Relaxed structures from a DFT study of these cases:
- a Si vacancy with added H near the interface of Si3N4 on Si(001)
- a Si vacancy near the interface of Si3N4 on Si(001)

They can include metastable forms and reference structures, such as a clean host or a free molecule. Learned potentials proposed many of the starting structures, and made any amorphous part.

A periodic cell (H19N72Si162, charge -1), relaxed in r2SCAN:
253
Lattice="11.5491 0 0 0 11.5491 0 0.5542 0.4135 28.1478" pbc="T T T"
N 6.861 3.531 0.028
Si 6.559 8.949 0.034
N 11.4 5.027 0.099
N 6.555 10.637 0.12
H 0.106 5.991 0.276
N 4.035 3.929 0.466
N 4.155 0.225 0.573
Si 9.713 0.457 0.792
Si 9.916 4.561 0.979
Si 9.716 8.471 0.962
Si 2.478 3.453 1.145
Si 5.639 3.795 1.212
Si 2.546 11.515 1.233
Si 2.817 7.717 1.325
Si 5.645 11.411 1.409
Si 5.213 7.83 1.541
Si 9.965 2.366 2.215
Si 2.126 5.657 2.346
Si 9.769 6.391 2.377
Si 5.884 5.804 2.508
Si 9.633 10.202 2.481
Si 5.992 1.912 2.575
Si 2.165 9.63 2.572
Si 2.266 1.798 2.704
Si 5.716 9.673 2.926
Si 8.036 2.153 3.724
Si 0.184 6.049 3.702
Si 0.2 2.139 3.787
Si 7.873 6.043 3.772
Si 0.102 9.874 3.765
Si 3.967 5.764 3.89
Si 7.826 9.839 3.95
Si 4.145 1.921 4.055
Si 3.841 9.725 4.218
Si 0.185 4.098 5.111
Si 7.932 4.069 5.117
Si 0.171 7.918 5.144
Si 0.167 0.213 5.194
Si 7.895 0.259 5.225
Si 7.854 7.878 5.243
Si 4.049 3.917 5.303
Si 3.952 7.692 5.321
Si 4.006 0.111 5.492
Si 9.832 4.045 6.517
Si 9.812 0.166 6.6
Si 2.066 4.018 6.567
Si 6.024 4.018 6.563
Si 2.025 7.835 6.619
Si 5.934 7.827 6.604
Si 9.813 7.849 6.553
Si 2.015 0.189 6.69
Si 6.014 0.172 6.683
Si 9.817 2.135 7.917
Si 9.822 5.936 7.933
Si 2.043 2.138 7.991
Si 5.98 2.13 7.981
Si 2.06 5.918 7.965
Si 5.975 5.917 7.962
Si 5.975 9.745 7.978
Si 2.071 9.755 7.981
Si 9.81 9.757 7.954
Si 4.014 2.136 9.3
Si 7.914 2.128 9.316
Si 4.017 5.939 9.291
Si 7.901 5.931 9.308
Si 11.715 5.915 9.342
Si 7.889 9.727 9.343
Si 4.024 9.76 9.312
Si 11.69 2.132 9.353
Si 11.719 9.73 9.358
Si 4.024 0.168 10.606
Si 7.899 0.168 10.614
Si 11.724 0.158 10.637
Si 7.889 4.044 10.708
Si 11.722 4.041 10.746
Si 4.01 4.051 10.686
Si 4.026 7.829 10.703
Si 7.886 7.803 10.734
Si 11.732 7.801 10.751
Si 5.958 0.2 11.937
Si 2.111 0.182 11.972
Si 5.931 4.056 12.045
Si 9.809 11.656 11.983
Si 9.799 4.044 12.089
Si 2.12 4.056 12.097
Si 2.127 7.809 12.121
Si 5.939 7.801 12.094
Si 9.803 7.779 12.116
Si 9.823 2.038 13.29
Si 5.886 2.102 13.328
Si 2.101 9.825 13.338
Si 6.003 9.834 13.277
Si 2.164 2.086 13.362
Si 9.823 9.754 13.385
Si 2.143 5.907 13.595
Si 5.89 5.886 13.555
Si 9.789 5.896 13.573
Si 7.863 1.992 14.545
Si 11.761 1.994 14.626
Si 4.081 9.985 14.576
Si 7.879 9.722 14.697
Si 11.754 9.746 14.748
Si 4.029 2.122 14.824
Si 7.814 5.828 14.927
Si 11.739 5.906 14.947
Si 4.037 5.896 15.101
Si 4.113 8.172 15.967
Si 7.87 11.7 15.953
Si 11.711 11.695 16.04
Si 7.864 3.718 16.088
Si 11.705 3.805 16.081
Si 3.946 11.747 16.125
Si 7.782 7.847 16.165
Si 11.856 7.914 16.237
Si 3.98 3.791 16.56
H 9.652 9.77 17.109
Si 9.753 0.668 17.311
Si 9.804 3.147 17.291
Si 9.764 8.283 17.309
Si 2.358 8.66 17.394
Si 5.977 11.677 17.391
Si 5.897 8.5 17.459
Si 6.15 3.201 17.642
Si 1.782 3.407 17.735
H 1.99 1.054 18.068
N 2.033 10.134 18.143
N 6.074 10.106 18.17
N 6.259 1.531 18.456
N 2.78 7.383 18.542
N 1.563 1.844 18.555
N 5.659 7.351 18.743
H 6.391 6.649 18.816
N 9.795 4.006 18.878
N 6.633 4.32 18.945
N 1.297 4.609 18.947
H 11.593 7.241 18.938
H 6.818 10.076 18.878
Si 4.175 6.816 19.403
N 4.002 5.083 19.454
N 11.133 9.903 19.504
Si 9.951 11.165 19.451
Si 1.378 7.376 19.553
Si 9.837 8.73 19.617
Si 8.213 4.066 19.668
Si 1.303 10.152 19.666
Si 11.317 4.285 19.769
Si 0.776 1.41 20.071
N 8.738 10.091 20.123
Si 6.406 1.678 20.214
Si 5.353 4.289 20.192
N 10.667 0.892 20.285
Si 2.442 4.922 20.277
H 10.036 1.669 20.443
N 7.813 2.619 20.619
N 1.667 8.777 20.565
N 5.093 2.693 20.701
N 0.488 2.972 20.681
N 1.626 11.558 20.735
N 1.741 6.367 20.845
H 3.994 10.215 20.873
N 9.284 7.773 20.987
N 8.373 5.056 21.081
H 6.116 8.648 21.056
N 4.169 7.169 21.189
N 10.931 5.103 21.282
N 5.989 0.56 21.512
Si 2.596 7.755 21.53
H 6.502 5.78 21.603
Si 8.341 9.224 21.589
N 5.772 5.082 21.677
Si 9.572 6.166 21.677
N 6.615 9.217 21.74
N 3.07 4.384 21.823
N 3.983 10.391 21.881
Si 8.278 3.6 21.994
Si 11.233 3.525 22.058
Si 4.871 1.79 22.154
Si 4.276 5.704 22.211
Si 2.635 11.473 22.182
Si 5.692 10.57 22.286
N 3.157 1.575 22.37
N 9.77 2.805 22.389
H 11.597 8.726 22.42
Si 2.491 3.109 22.835
H 11.016 11.579 22.792
N 11.311 7.985 23.05
N 2.426 8.074 23.126
N 0.806 3.054 23.227
N 8.958 9.55 23.227
N 9.272 6.431 23.415
N 7.973 3.818 23.714
N 5.432 2.033 23.815
Si 9.817 8.097 23.816
N 2.085 10.841 23.785
N 10.884 11.538 23.804
N 8.215 0.951 23.856
Si 9.092 2.426 23.903
N 4.212 5.946 23.921
Si 1.107 7.436 23.926
N 6.048 10.824 24.001
N 1.347 5.793 24.104
H 4.429 7.928 24.246
Si 9.224 11.088 24.168
Si 2.665 9.257 24.308
Si 6.581 0.884 24.437
N 3.072 3.528 24.378
H 0.582 5.283 24.533
Si 8.382 5.338 24.474
Si 2.817 5.203 24.745
N 4.297 8.826 24.702
Si 11.972 2.743 24.844
Si 0.796 11.54 24.758
N 7.031 6.305 24.891
Si 5.486 5.638 25.019
N 10.262 2.514 25.078
Si 4.458 2.796 25.064
N 1.406 8.437 25.326
Si 5.554 9.774 25.284
N 1.286 1.485 25.533
N 10.096 8.398 25.547
N 5.234 4.136 25.793
N 11.937 4.079 25.914
N 8.807 10.84 25.851
N 9.109 4.898 26.009
N 11.885 10.717 26.137
N 6.574 1.01 26.186
Si 10.294 3.729 26.25
N 3.921 1.731 26.314
N 6.981 8.84 26.284
Si 11.662 9.038 26.251
Si 8.82 9.226 26.346
Si 6.76 7.076 26.446
N 2.808 5.332 26.491
N 4.752 10.58 26.526
N 5.186 6.516 26.578
Si 2.301 1.714 26.934
Si 5.035 0.636 26.997
H 4.027 10.043 26.984
Si 8 11.938 27.025
Si 4.436 5.057 27.071
Si 1.412 4.572 27.163
H 10.232 3.264 27.634
Si 8.58 5.089 27.678
N 7.782 6.586 27.695
Si 11.996 11.076 27.814
N 9.03 1.326 27.901
N 2.052 3.176 27.941
H 2.986 8.312 28.044
N 11.603 9.249 28.022
N 2.036 11.879 27.991
H 7.756 2.977 28.118
H 8.381 7.315 28.07
N 8.843 9.002 28.058

A periodic cell (H19N72Si162, charge -1), relaxed in r2SCAN:
253
Lattice="11.5491 0 0 0 11.5491 0 0.5542 0.4135 28.1478" pbc="T T T"
N 6.857 3.519 0.025
Si 6.564 8.935 0.029
N 11.402 5.003 0.068
N 6.563 10.625 0.114
H 0.106 5.97 0.234
N 4.037 3.923 0.454
N 4.164 0.216 0.563
Si 9.717 0.448 0.783
Si 9.928 4.541 0.97
Si 9.721 8.457 0.96
Si 2.478 3.45 1.131
Si 5.639 3.794 1.211
Si 2.555 11.514 1.228
Si 2.825 7.723 1.334
Si 5.654 11.409 1.403
Si 5.221 7.83 1.548
Si 9.972 2.361 2.215
Si 2.136 5.663 2.35
Si 9.779 6.379 2.37
Si 5.892 5.805 2.513
Si 9.64 10.198 2.475
Si 5.997 1.917 2.578
Si 2.179 9.64 2.581
Si 2.275 1.806 2.702
Si 5.73 9.679 2.928
Si 8.041 2.173 3.732
Si 0.194 6.064 3.706
Si 0.21 2.158 3.789
Si 7.884 6.056 3.779
Si 0.111 9.892 3.766
Si 3.978 5.781 3.902
Si 7.837 9.856 3.957
Si 4.153 1.945 4.062
Si 3.858 9.743 4.227
Si 0.197 4.12 5.12
Si 7.943 4.092 5.137
Si 0.182 7.939 5.148
Si 0.178 0.236 5.194
Si 7.907 0.281 5.232
Si 4.065 3.943 5.325
Si 3.969 7.713 5.34
Si 7.867 7.897 5.255
Si 4.018 0.136 5.499
Si 9.847 4.081 6.537
Si 9.827 0.201 6.604
Si 2.076 4.052 6.584
Si 6.039 4.058 6.598
Si 2.034 7.867 6.63
Si 5.952 7.857 6.632
Si 9.829 7.883 6.567
Si 2.025 0.221 6.694
Si 6.025 0.208 6.693
Si 9.836 2.167 7.931
Si 2.054 2.17 8.001
Si 5.997 2.161 8.005
Si 2.069 5.958 7.986
Si 5.998 5.962 8.017
Si 9.842 5.979 7.958
Si 2.081 9.795 7.99
Si 5.991 9.79 7.999
Si 9.831 9.799 7.963
Si 4.022 2.174 9.316
Si 7.939 2.166 9.335
Si 4.016 5.996 9.329
Si 4.03 9.817 9.325
Si 11.707 2.169 9.373
Si 7.942 5.993 9.366
Si 11.731 5.969 9.379
Si 0.186 9.787 9.377
Si 7.915 9.792 9.355
Si 4.027 0.217 10.637
Si 7.938 0.218 10.653
Si 11.745 0.208 10.674
Si 4.011 4.09 10.701
Si 7.934 4.076 10.735
Si 4.017 7.906 10.735
Si 11.737 4.08 10.767
Si 7.923 7.901 10.775
Si 11.749 7.871 10.783
Si 5.977 0.254 11.942
Si 2.121 0.24 12.027
Si 5.954 4.113 12.024
Si 9.846 11.71 12.044
Si 2.124 4.091 12.129
Si 9.838 4.061 12.144
Si 5.949 7.904 12.094
Si 2.121 7.929 12.183
Si 9.843 7.911 12.177
Si 5.915 2.171 13.307
Si 5.994 9.916 13.318
Si 2.178 2.136 13.435
Si 9.905 2.061 13.399
Si 5.92 5.964 13.491
Si 9.775 5.974 13.543
Si 2.088 9.938 13.469
Si 9.921 9.872 13.53
Si 2.147 5.976 13.579
Si 7.875 2.031 14.541
Si 7.891 9.779 14.704
Si 4.09 10.137 14.655
Si 11.832 1.997 14.812
Si 4.089 2.159 14.822
Si 7.805 5.895 14.9
Si 11.717 6.039 14.885
Si 4.083 6.013 15.017
Si 11.816 10.007 15.033
Si 4.134 8.241 15.942
Si 11.608 3.952 16.022
Si 7.785 11.745 15.954
Si 7.842 3.784 16.051
Si 7.765 7.895 16.156
Si 11.853 7.977 16.243
Si 3.836 0.337 16.251
Si 4.106 3.937 16.44
Si 11.73 0.432 16.648
H 9.598 9.768 17.157
Si 9.743 3.192 17.279
Si 9.75 8.276 17.299
Si 9.536 0.723 17.391
Si 1.89 3.958 17.414
Si 2.374 8.583 17.383
Si 5.914 11.723 17.357
Si 5.883 8.543 17.461
Si 6.173 3.239 17.642
H 1.889 0.893 18.159
N 0.881 1.075 18.239
N 2.075 10.026 18.155
N 6.039 10.152 18.161
N 6.245 1.575 18.436
N 2.766 7.291 18.52
N 5.647 7.374 18.733
N 9.773 4.046 18.848
H 6.412 6.715 18.844
H 6.802 10.129 18.849
N 1.345 4.523 18.946
H 11.582 7.146 18.909
N 6.648 4.337 18.957
N 4.027 5.06 19.448
Si 4.181 6.796 19.389
Si 1.361 7.329 19.531
N 11.074 9.879 19.458
Si 9.809 11.09 19.474
Si 9.817 8.654 19.604
Si 1.265 10.102 19.62
Si 8.218 4.065 19.677
Si 11.307 4.195 19.707
Si 0.502 1.169 20.002
N 8.655 9.951 20.094
Si 6.408 1.669 20.194
Si 5.374 4.276 20.2
Si 2.482 4.901 20.278
N 10.458 0.704 20.496
N 0.408 2.799 20.525
N 1.608 8.726 20.543
N 7.817 2.604 20.608
H 9.852 1.482 20.738
N 5.107 2.682 20.707
N 1.575 11.511 20.706
N 1.736 6.323 20.826
H 3.994 10.208 20.823
N 9.307 7.697 20.994
H 6.094 8.62 21.038
N 8.398 5.02 21.105
N 10.972 4.994 21.236
N 4.152 7.148 21.172
N 5.993 0.524 21.48
Si 2.573 7.73 21.506
H 6.517 5.772 21.614
Si 8.317 9.132 21.593
N 5.781 5.079 21.679
Si 9.627 6.098 21.682
N 3.083 4.348 21.81
N 6.588 9.15 21.757
N 3.968 10.367 21.833
Si 11.25 3.402 21.971
Si 8.29 3.558 21.996
Si 4.882 1.75 22.139
Si 2.613 11.442 22.143
Si 4.281 5.695 22.203
N 3.17 1.532 22.339
Si 5.68 10.533 22.264
N 9.776 2.751 22.38
H 11.592 8.691 22.408
Si 2.512 3.061 22.81
H 11.003 11.519 22.776
N 11.314 7.944 23.037
N 2.425 8.052 23.104
N 0.821 2.977 23.157
N 8.949 9.489 23.222
N 9.316 6.366 23.422
N 7.987 3.768 23.713
N 8.219 0.907 23.842
N 5.438 2.002 23.798
Si 9.826 8.048 23.815
N 2.082 10.813 23.758
N 10.881 11.486 23.791
Si 9.104 2.376 23.897
N 4.217 5.922 23.91
Si 1.114 7.406 23.912
N 6.038 10.796 23.981
N 1.361 5.762 24.068
H 4.424 7.901 24.242
Si 9.222 11.039 24.155
Si 2.664 9.235 24.288
Si 6.583 0.85 24.422
N 3.073 3.494 24.356
H 0.587 5.246 24.472
Si 8.4 5.287 24.473
Si 2.823 5.172 24.724
N 4.293 8.805 24.688
Si 0.797 11.509 24.74
Si 11.99 2.712 24.797
N 7.051 6.267 24.876
Si 4.464 2.766 25.047
Si 5.499 5.611 25.003
N 10.285 2.476 25.057
N 1.409 8.409 25.311
Si 5.553 9.749 25.271
N 1.297 1.457 25.505
N 10.104 8.369 25.544
N 5.236 4.108 25.774
N 8.813 10.81 25.842
N 11.957 4.052 25.867
N 9.121 4.846 26.009
N 11.901 10.692 26.128
N 6.58 0.981 26.17
Si 10.321 3.687 26.235
Si 11.67 9.014 26.244
N 3.927 1.704 26.298
N 6.986 8.814 26.274
Si 8.826 9.198 26.341
Si 6.774 7.049 26.43
N 2.815 5.311 26.467
N 4.759 10.555 26.52
N 5.199 6.49 26.557
Si 2.306 1.692 26.916
Si 5.042 0.613 26.987
H 4.029 10.022 26.973
Si 8.008 11.917 27.013
Si 1.417 4.547 27.132
Si 4.442 5.037 27.053
H 10.302 3.241 27.626
Si 8.59 5.06 27.673
N 7.8 6.562 27.675
Si 12.003 11.059 27.805
N 9.039 1.314 27.881
N 2.059 3.159 27.921
N 11.607 9.233 28.015
N 2.043 11.866 27.984
H 7.743 2.962 28.115
H 8.39 7.294 28.061
H 2.995 8.323 28.052
N 8.847 8.983 28.054

A periodic cell (H19N72Si162, net moment 1 μB), relaxed in r2SCAN:
253
Lattice="11.5491 0 0 0 11.5491 0 0.5542 0.4135 28.1478" pbc="T T T"
N 6.855 3.55 0.016
N 11.391 5.06 0.098
Si 6.563 8.971 0.055
N 6.548 10.658 0.121
H 0.103 6.017 0.306
N 4.034 3.959 0.46
N 4.149 0.243 0.569
Si 9.708 0.469 0.812
Si 9.914 4.573 0.982
Si 9.722 8.481 0.969
Si 2.477 3.481 1.148
Si 5.638 3.809 1.209
Si 2.541 11.533 1.235
Si 2.818 7.723 1.323
Si 5.636 11.426 1.414
Si 5.214 7.833 1.544
Si 9.966 2.373 2.224
Si 2.127 5.666 2.351
Si 9.767 6.394 2.385
Si 5.888 5.806 2.513
Si 9.634 10.202 2.493
Si 5.992 1.921 2.572
Si 2.163 9.634 2.567
Si 2.268 1.811 2.7
Si 5.715 9.676 2.927
Si 8.036 2.141 3.726
Si 0.184 6.035 3.708
Si 0.203 2.126 3.79
Si 7.875 6.029 3.78
Si 0.103 9.854 3.772
Si 3.97 5.75 3.892
Si 7.825 9.82 3.955
Si 4.148 1.908 4.053
Si 3.839 9.708 4.218
Si 7.935 4.049 5.122
Si 0.192 4.079 5.112
Si 0.174 0.192 5.193
Si 7.899 0.239 5.226
Si 0.169 7.893 5.157
Si 4.054 3.899 5.303
Si 3.952 7.672 5.324
Si 7.853 7.856 5.253
Si 4.011 0.093 5.489
Si 9.84 4.006 6.515
Si 9.819 0.128 6.596
Si 2.072 3.986 6.567
Si 6.027 3.986 6.564
Si 2.027 7.798 6.625
Si 5.932 7.793 6.611
Si 9.809 7.804 6.569
Si 6.018 0.141 6.683
Si 2.021 0.156 6.689
Si 9.833 2.092 7.911
Si 9.82 5.876 7.947
Si 2.054 2.101 7.988
Si 5.989 2.095 7.981
Si 2.065 5.876 7.971
Si 5.974 5.877 7.968
Si 2.077 9.719 7.98
Si 5.979 9.71 7.979
Si 9.815 9.718 7.956
Si 4.022 2.085 9.298
Si 7.933 2.075 9.304
Si 7.893 5.848 9.322
Si 4.02 5.88 9.302
Si 11.722 5.854 9.348
Si 4.029 9.712 9.313
Si 7.893 9.676 9.344
Si 11.704 2.079 9.351
Si 11.726 9.681 9.357
Si 4.034 11.666 10.606
Si 7.911 11.673 10.606
Si 11.738 11.654 10.636
Si 4.009 3.983 10.698
Si 7.874 3.951 10.736
Si 7.905 7.732 10.715
Si 11.745 7.744 10.745
Si 4.036 7.775 10.7
Si 11.73 3.975 10.754
Si 5.973 11.681 11.929
Si 9.819 11.615 11.973
Si 2.124 11.664 11.974
Si 5.906 3.897 12.085
Si 2.125 3.965 12.117
Si 9.805 3.997 12.093
Si 2.137 7.743 12.118
Si 5.965 7.697 12.065
Si 9.816 7.727 12.105
Si 6.089 9.738 13.208
Si 9.787 1.994 13.286
Si 2.148 9.757 13.336
Si 5.777 1.94 13.436
Si 2.133 1.989 13.399
Si 9.858 9.707 13.359
Si 5.931 5.765 13.517
Si 2.17 5.831 13.586
Si 9.83 5.857 13.576
Si 7.821 1.941 14.538
Si 4.192 9.786 14.488
Si 11.709 1.968 14.628
Si 7.925 9.68 14.676
Si 11.776 9.746 14.718
Si 7.846 5.773 14.905
Si 3.873 1.804 14.999
Si 4.093 5.686 15.042
Si 11.789 5.893 14.967
Si 4.331 7.923 15.817
Si 7.815 11.656 15.941
Si 11.606 11.677 16.034
Si 7.85 3.678 16.072
Si 11.709 3.782 16.087
Si 7.875 7.798 16.134
Si 0.422 7.948 16.22
Si 3.899 11.245 16.319
Si 3.967 3.637 16.567
Si 2.635 8.711 17.114
H 9.699 9.765 17.123
Si 9.667 0.687 17.26
Si 9.79 3.159 17.283
Si 9.853 8.273 17.267
N 2.73 10.41 17.29
Si 6.017 8.421 17.436
Si 5.994 11.582 17.421
Si 6.149 3.145 17.636
Si 1.774 3.394 17.756
H 1.913 1.02 18.116
N 6.16 10.011 18.194
N 6.266 1.483 18.469
N 2.938 7.612 18.495
N 1.54 1.832 18.612
H 6.399 6.49 18.698
N 5.79 7.305 18.755
H 11.713 7.453 18.82
N 9.782 4.044 18.863
N 6.622 4.313 18.917
N 1.297 4.646 18.938
H 6.912 9.969 18.891
N 4.006 5.171 19.427
Si 4.263 6.896 19.387
Si 1.5 7.543 19.409
Si 9.869 11.243 19.387
N 11.122 9.98 19.453
Si 9.781 8.737 19.578
Si 8.203 4.093 19.654
Si 11.299 4.351 19.753
Si 0.69 1.494 20.095
N 8.742 10.113 20.105
Si 6.402 1.705 20.209
Si 5.34 4.327 20.159
Si 2.444 5.032 20.232
Si 0.992 10.262 20.234
N 10.598 0.925 20.279
H 9.971 1.684 20.533
N 1.857 8.93 20.451
N 7.808 2.654 20.617
N 5.083 2.734 20.683
N 0.437 3.039 20.674
N 1.767 6.524 20.724
H 3.97 10.36 20.899
N 9.269 7.816 20.972
H 6.122 8.729 21.034
N 1.501 11.681 20.96
N 8.369 5.095 21.065
N 4.212 7.243 21.183
N 10.94 5.185 21.268
N 5.998 0.616 21.527
Si 2.649 7.827 21.502
N 5.765 5.116 21.648
H 6.504 5.806 21.574
Si 8.338 9.267 21.596
Si 9.559 6.211 21.665
N 6.614 9.281 21.735
N 3.033 4.491 21.793
N 3.979 10.49 21.912
Si 8.266 3.645 21.987
Si 11.219 3.606 22.06
Si 4.898 1.86 22.163
Si 4.288 5.761 22.199
Si 5.703 10.633 22.305
Si 2.681 11.583 22.319
N 3.179 1.673 22.379
N 9.767 2.861 22.381
H 11.568 8.953 22.662
Si 2.489 3.206 22.82
H 11.001 11.712 22.814
N 11.295 8.052 23.04
N 2.393 8.175 23.079
N 0.806 3.121 23.211
N 8.961 9.592 23.224
N 9.277 6.471 23.407
N 7.966 3.865 23.706
N 5.442 2.083 23.824
Si 9.803 8.129 23.832
N 2.108 10.91 23.847
N 10.889 11.569 23.817
N 8.222 0.999 23.86
Si 9.091 2.479 23.901
N 4.216 6.007 23.908
Si 1.103 7.494 23.905
N 6.058 10.87 24.013
N 1.355 5.855 24.082
H 4.44 7.968 24.22
Si 9.22 11.13 24.182
Si 2.675 9.304 24.323
N 3.079 3.596 24.361
Si 6.588 0.931 24.454
H 0.597 5.355 24.544
Si 8.38 5.377 24.477
Si 2.822 5.268 24.745
N 4.306 8.866 24.678
Si 11.981 2.807 24.834
Si 0.784 11.598 24.796
N 7.034 6.351 24.885
Si 5.487 5.69 25.017
N 10.274 2.571 25.059
Si 4.454 2.846 25.066
N 1.404 8.49 25.307
Si 5.561 9.808 25.291
N 1.28 1.544 25.536
N 10.091 8.437 25.551
N 5.229 4.187 25.786
N 11.942 4.145 25.898
N 8.799 10.873 25.853
N 9.107 4.934 26.006
N 6.573 1.051 26.197
Si 10.302 3.776 26.245
N 11.868 10.756 26.153
N 3.916 1.774 26.308
N 6.98 8.875 26.283
Si 11.661 9.074 26.259
Si 6.763 7.114 26.45
Si 8.814 9.261 26.358
N 2.807 5.386 26.488
N 4.735 10.62 26.51
N 5.185 6.563 26.571
Si 2.298 1.757 26.944
Si 7.995 0.418 27.039
Si 5.027 0.673 26.998
H 4.049 10.068 27.009
Si 4.436 5.104 27.074
Si 1.412 4.619 27.164
H 10.251 3.279 27.617
Si 8.575 5.111 27.681
N 7.783 6.611 27.692
Si 11.992 11.103 27.835
N 9.036 1.346 27.908
N 2.05 3.219 27.935
H 2.992 8.309 28.038
N 11.607 9.267 28.023
N 2.031 11.913 27.988
H 7.757 2.998 28.112
H 8.379 7.335 28.081
N 8.845 9.027 28.064
